First-principles data

We ran r2SCAN+rVV10 on Al1 As4 Mn3 Mo1 [Cmc2<sub>1</sub>, no. 36] and found that its volumetric mass density is 6.06 g/cm^3, its formation energy with respect to competing phases is 80 meV/atom, its crystal binding energy relative to isolated atoms is 3.97 eV per atom and its density of states at the Fermi energy is 0.38 per eV per atom.
When Au2 Ge1 Ta2 [P4/mbm, no. 127] is calculated with r2SCAN, the volumetric mass density is 15.25 g/cm^3, the formation energy with respect to competing phases is 593 meV/atom, the crystal binding energy relative to isolated atoms is 4.98 eV per atom and the density of states at the Fermi energy is 0.62 per eV per atom.
We ran r2SCAN+U+rVV10 on Cl5 Ir1 Ni1 [Immm, no. 71] and found that its volumetric mass density is 3.72 g/cm^3, its formation energy with respect to competing phases is 298 meV/atom and its density of states at the Fermi energy is 0.31 per eV per atom.
We ran r2SCAN+rVV10 on SnSb2O7 [Cmmm] and found that its volumetric mass density is 5.73 g/cm^3, its formation energy with respect to competing phases is 202 meV/atom and its crystal binding energy relative to isolated atoms is 4.33 eV per atom.
When Co1 Hf2 O5 [Cmc2<sub>1</sub>, no. 36] is calculated with r2SCAN+U, the volumetric mass density is 9.29 g/cm^3 and the formation energy with respect to competing phases is 145 meV/atom.
We ran r2SCAN on ZrRu2O6 [Pbcn] and found that its volumetric mass density is 6.49 g/cm^3, its formation energy with respect to competing phases is 111 meV/atom and its crystal binding energy relative to isolated atoms is 5.86 eV per atom.
We ran r2SCAN on C1 Cr1 Hf1 V1 [P4/nmm, no. 129] and found that its volumetric mass density is 9.12 g/cm^3, its formation energy with respect to competing phases is 132 meV/atom, its crystal binding energy relative to isolated atoms is 5.95 eV per atom and its density of states at the Fermi energy is 0.21 per eV per atom.
We ran r2SCAN on Al1 Mn2 Pt1 [Pmmn, no. 59] and found that its volumetric mass density is 9.59 g/cm^3, its formation energy with respect to competing phases is -15 meV/atom, its crystal binding energy relative to isolated atoms is 4.58 eV per atom and its density of states at the Fermi energy is 0.39 per eV per atom.
When NaCu3MnTeO6 [C2] is calculated with r2SCAN+U, the volumetric mass density is 5.21 g/cm^3 and the formation energy with respect to competing phases is 14 meV/atom.
We ran r2SCAN on Zr5O3 [Cmc21] and found that its volumetric mass density is 6.91 g/cm^3, its formation energy with respect to competing phases is 18 meV/atom, its crystal binding energy relative to isolated atoms is 6.82 eV per atom and its density of states at the Fermi energy is 0.30 per eV per atom.
We ran r2SCAN on Ba4 Cu1 N3 [C2/m, no. 12] and found that its volumetric mass density is 5.64 g/cm^3, its formation energy with respect to competing phases is 71 meV/atom and its crystal binding energy relative to isolated atoms is 3.81 eV per atom.
When Bi10 Si31 Sn29 [P3, no. 143] (spin polarisation off) is calculated with r2SCAN, the volumetric mass density is 5.20 g/cm^3 and the crystal binding energy relative to isolated atoms is 3.69 eV per atom.
We ran r2SCAN on ScSb [P63/mmc] and found that its volumetric mass density is 5.38 g/cm^3, its crystal binding energy relative to isolated atoms is 4.41 eV per atom and its density of states at the Fermi energy is 0.167 per eV per atom. Measurements on ScSb (Fm-3m) find a cohesive energy of 774 kJ/mol (heats of formation).
We ran r2SCAN+U on Fe1 Ga4 Na1 O8 [P2/m, no. 10] and found that its volumetric mass density is 5.41 g/cm^3 and its formation energy with respect to competing phases is 17 meV/atom.
When Sc2MoO5 [P42/m] is calculated with r2SCAN, the volumetric mass density is 4.77 g/cm^3, the formation energy with respect to competing phases is 83 meV/atom and the crystal binding energy relative to isolated atoms is 6.60 eV per atom.
We ran r2SCAN+U on F3 Na1 V1 [Pnma, no. 62] and found that its volumetric mass density is 3.57 g/cm^3 and its formation energy with respect to competing phases is -11 meV/atom.
We ran r2SCAN+U on Ac1 O3 V1 [Imma, no. 74] and found that its volumetric mass density is 8.57 g/cm^3 and its formation energy with respect to competing phases is -165 meV/atom.
We ran r2SCAN on high-pressure δ-vanadia and found that its volumetric mass density is 4.23 g/cm^3, its formation energy with respect to competing phases is 49 meV/atom and its crystal binding energy relative to isolated atoms is 5.79 eV per atom. In the lab, V2O5 (Pmmn) shows a density of 3.35 g/cm³ (298 K). In the lab, V2O5 (orthorhombic, Pmmn) shows a cohesive energy of 3802 kJ/mol, or 5.629 eV per atom (atomization energy at 0 K).
We ran r2SCAN+rVV10 on Au1 Sc1 Te3 [P1, no. 1] and found that its volumetric mass density is 7.41 g/cm^3, its formation energy with respect to competing phases is 46 meV/atom, its crystal binding energy relative to isolated atoms is 3.82 eV per atom and its density of states at the Fermi energy is 0.22 per eV per atom.
When Ag1 Bi1 O4 Ru1 [P-1, no. 2] is calculated with r2SCAN+rVV10, the volumetric mass density is 8.49 g/cm^3, the formation energy with respect to competing phases is 98 meV/atom, the crystal binding energy relative to isolated atoms is 4.39 eV per atom and the density of states at the Fermi energy is 0.29 per eV per atom.
When Al1 Be2 F7 [R-3, no. 148] is calculated with r2SCAN, the volumetric mass density is 2.36 g/cm^3 and the crystal binding energy relative to isolated atoms is 5.38 eV per atom.
When La3O4 [P63/mmc] is calculated with r2SCAN, the volumetric mass density is 6.15 g/cm^3, the formation energy with respect to competing phases is 30 meV/atom and the crystal binding energy relative to isolated atoms is 6.79 eV per atom.
We ran r2SCAN on SrZnSn5 [Pbam] and found that its volumetric mass density is 5.74 g/cm^3, its formation energy with respect to competing phases is 21 meV/atom, its crystal binding energy relative to isolated atoms is 3.05 eV per atom and its density of states at the Fermi energy is 0.03 per eV per atom.
We ran r2SCAN on Ca3 La2 N4 [Pnnm, no. 58] and found that its volumetric mass density is 4.73 g/cm^3 and its crystal binding energy relative to isolated atoms is 4.81 eV per atom.